Computed values

At the r2SCAN+rVV10 level, TaMoSe4 [#8] shows a density of states within about 0.2 eV of the Fermi level of 0.505 states/eV per atom.

According to LDA, TaFeP(010) [#62] (7.1 Å thin film) (remark: doubtful) has a density of states within about 0.2 eV of the Fermi level of 0.834 states/eV per atom.

According to GGA-PBEsol, Fe(111) [#225] (7.9 Å thin film) (remark: doubtful) has a density of states within about 0.2 eV of the Fermi level of 2.334 states/eV per atom.

According to GGA-PBEsol, VTaC2 [#166] has a density of states within about 0.2 eV of the Fermi level of 0.420 states/eV per atom and a mean Fermi velocity of 4.790 10⁵ m/s.

According to PW91, a slab cut parallel to the (11-20) plane of ZrB2 (approx. thickness 9 Å, Hf instead of the outermost Zr) has a density of states within about 0.2 eV of the Fermi level of 0.466 states/eV per atom.

According to GGA-PBEsol, a (10-10) film of MgIn5 (about 10 Å thick ({11-20} on the underlying hexagonal axes), with Cd for the outermost In) (remark: doubtful) has a density of states within about 0.2 eV of the Fermi level of 0.483 states/eV per atom.

According to GGA-PBE, Ti2AlN(11-20) [#194] (7.5 Å thin film) has a density of states within about 0.2 eV of the Fermi level of 0.662 states/eV per atom.

At the vdW-DF-cx level, an isolated sheet of NbWTe4 [#8] (N = 2 layers) shows a density of states within about 0.2 eV of the Fermi level of 0.556 states/eV per atom.